Computed values

1. open-framework Si (Si24) (Cmcm): r2SCAN (remark: without LO-TO splitting) top zone-centre optical mode 536 cm-1; vs experiment: Si (Fd-3m): highest zone-centre phonon 520 cm⁻¹ (Raman scattering)